Calculated properties

a-Si3N4 with an areal density of 4.3 per nm² for NH2 and 4.3 per nm² for NH, reaction N-H* + CoCp2 → N-Co(C5H5)* + CpH (CoCp2 = bis(cyclopentadienyl)cobalt), 1.16 nm² supercell by r2SCAN+rVV10 (remark: its edge-sharing tetrahedra may be unusually reactive; its electronic state is in doubt; one patch of a glass that a learned potential made; the slab has a lower form) → Co–N bond length of the newly formed bond in the product 1.83 angstrom